compound, symmetry, system, functional, remark, result
Zr2Si, I4/mcm, "Ti substituting for Si, 1 in 8", r2SCAN-L, -, density of electronic states g(E) within roughly 0.4 eV on either side of the Fermi level 0.772 states/eV per atom
SrRuO3, #20, "neutral strontium monovacancy (V_{Sr}) (5-fold site), 40 atoms per supercell", r²SCAN, -, density of electronic states g(E) within roughly 0.4 eV on either side of the Fermi level 0.575 states/eV per atom
La6Sb2AsBr6, #162, -, optB88-vdW, -, density of electronic states g(E) within roughly 0.4 eV on either side of the Fermi level 0.412 states/eV per atom
La2Cu2GeSn, #187, -, LDA, -, density of electronic states g(E) within roughly 0.4 eV on either side of the Fermi level 0.537 states/eV per atom
Th2Al2C3, #58, "zirconium-for-thorium substitution (Zr_{Th}), sublattice concentration 1/8", r2SCAN+SOC, -, density of electronic states g(E) within roughly 0.4 eV on either side of the Fermi level 0.126 states/eV per atom
Y2BiO2, I4/mmm, "Cd substituting for Y, 10% Cd", r²SCAN, -, density of electronic states g(E) within roughly 0.4 eV on either side of the Fermi level 0.132 states/eV per atom
Y2Fe3RuAs2P2, #5, -, HSE, -, density of electronic states g(E) within roughly 0.4 eV on either side of the Fermi level 0.261 states/eV per atom; YRu2AsP–YFe2AsP mixing energy (I4mm endmembers as reference) 13.22 meV atom⁻¹
Ca3Hg2As4, #12, -, r²SCAN, -, density of electronic states g(E) within roughly 0.4 eV on either side of the Fermi level 0.096 states/eV per atom
Pd13Sn2, #2, -, GGA-PBEsol, -, density of electronic states g(E) within roughly 0.4 eV on either side of the Fermi level 1.004 states/eV per atom; polycrystalline shear modulus in the Voigt-Reuss-Hill approximation 53.69 GPa; VRH Young's modulus 147.3 GPa; polycrystalline Poisson's ratio ν (Hill average) 0.372; longitudinal sound speed in the polycrystalline material 4.715 km s⁻¹; transverse acoustic velocity vT in polycrystalline form 2.126 km s⁻¹
MnPd3Al4, #123, "cobalt-for-manganese substitution (Co_{Mn}), sublattice concentration 1/4", GGA-PBEsol, -, density of electronic states g(E) within roughly 0.4 eV on either side of the Fermi level 0.440 states/eV per atom; spin polarization near the Fermi level -19.86 %; total magnetic moment per cell 2.877 μB; largest local magnetic moment (spin contribution) 1.721 μB
SrCa2YSe4, P2/m, "neutral Ca vacancy (site 2 of 2), 32-atom cell", HSEsol, -, density of electronic states g(E) within roughly 0.4 eV on either side of the Fermi level 0.185 states/eV per atom
ZrPd3Ge2, #26, "titanium-for-zirconium substitution (Ti_{Zr}), sublattice concentration 1/4", HSE, -, density of electronic states g(E) within roughly 0.4 eV on either side of the Fermi level 0.405 states/eV per atom
HfTiAsP, P-6m2, -, LDA, -, density of electronic states g(E) within roughly 0.4 eV on either side of the Fermi level 0.352 states/eV per atom
beta-Sn, -, -, GGA-PBEsol, -, density of electronic states g(E) within roughly 0.4 eV on either side of the Fermi level 0.497 states/eV per atom
Y4AuCu2Zn, #166, -, optB88-vdW, -, density of electronic states g(E) within roughly 0.4 eV on either side of the Fermi level 0.757 states/eV per atom
HfTaAl4, #216, "neutral aluminum-on-tantalum antisite (Al_{Ta}), 24 atoms per supercell", r²SCAN, -, density of electronic states g(E) within roughly 0.4 eV on either side of the Fermi level 0.425 states/eV per atom
orthorhombic MnAl6, -, "silicon-for-aluminum substitution (Si_{Al}) (site 2 of 3), 4.17% Si substitution", LDA, -, density of electronic states g(E) within roughly 0.4 eV on either side of the Fermi level 0.329 states/eV per atom
ordered Sr4.5Ca0.5Si3, #12, "neutral strontium monovacancy (V_{Sr}) (site 1 of 3), 32 atoms per supercell", HSE12s, -, density of electronic states g(E) within roughly 0.4 eV on either side of the Fermi level 0.533 states/eV per atom
Sc8CN3, #166, -, r²SCAN, -, density of electronic states g(E) within roughly 0.4 eV on either side of the Fermi level 0.595 states/eV per atom
Mg2ZrPt3, #123, "scandium-for-zirconium substitution (Sc_{Zr}), sublattice concentration 1/4", LAK, -, density of electronic states g(E) within roughly 0.4 eV on either side of the Fermi level 0.431 states/eV per atom
Sc6Al2N, #225, "neutral hydrogen at an interstitial site (H_{i}), 36 atoms per supercell", LAK, -, density of electronic states g(E) within roughly 0.4 eV on either side of the Fermi level 0.821 states/eV per atom
Ag5Al7, Cmmm, "Sn substituting for Al (next to 7 Ag and 5 Al), 7.14% Sn", MS1, -, density of electronic states g(E) within roughly 0.4 eV on either side of the Fermi level 0.305 states/eV per atom
Zr3V2C5, #12, "germanium-for-carbon substitution (Ge_{C}) (next to 3 V and 3 Zr), sublattice concentration 1/15", LDA, -, density of electronic states g(E) within roughly 0.4 eV on either side of the Fermi level 0.333 states/eV per atom
In4PAs3, R-3m, -, EV93, -, density of electronic states g(E) within roughly 0.4 eV on either side of the Fermi level 0.465 states/eV per atom
Zr4NbCN4, #160, "neutral nitrogen monovacancy (V_{N}) (site 2 of 4), 30 atoms per supercell", GGA-PBEsol, doubtful: it relaxed to a cell whose proportions differ from the given one's by over 8%, density of electronic states g(E) within roughly 0.4 eV on either side of the Fermi level 0.357 states/eV per atom
PdTe, #160, -, GGA-PBEsol, -, density of electronic states g(E) within roughly 0.4 eV on either side of the Fermi level 0.442 states/eV per atom
La2Au3AgSi4, #115, -, HSE, -, density of electronic states g(E) within roughly 0.4 eV on either side of the Fermi level 0.256 states/eV per atom
Cu7Sn, Fm-3m, "Bi substituting for Sn, 1 in 4", r2SCAN-L, -, density of electronic states g(E) within roughly 0.4 eV on either side of the Fermi level 0.304 states/eV per atom
Hf3MnN, #63, "neutral hafnium monovacancy (V_{Hf}) (site 1 of 2), 30 atoms per supercell", LDA, -, density of electronic states g(E) within roughly 0.4 eV on either side of the Fermi level 0.933 states/eV per atom; spin polarization near the Fermi level -9.26 %; total magnetic moment per cell 3.632 μB; largest local magnetic moment (spin contribution) 1.262 μB
TaPd, #129, "calcium-for-tantalum substitution (Ca_{Ta}), sublattice concentration 1/16", GGA-PBEsol, -, density of electronic states g(E) within roughly 0.4 eV on either side of the Fermi level 0.502 states/eV per atom
Ca3Ga2Ge2, #71, "neutral gallium self-interstitial (Ga_{i}), 35 atoms per supercell", r²SCAN, -, density of electronic states g(E) within roughly 0.4 eV on either side of the Fermi level 0.263 states/eV per atom
MgLa2Al7, #115, "cadmium-for-aluminum substitution (Cd_{Al}) (site 1 of 5), sublattice concentration 1/28", HSE12s, -, density of electronic states g(E) within roughly 0.4 eV on either side of the Fermi level 0.390 states/eV per atom